Formula & Symmetry & Method & DOS within ~0.2 eV of E$_{F}$ [states/eV per atom] \\
\hline
C$_{3}$GeNb$_{3}$Sn & No. 38 & OFR2 & 0.381 \\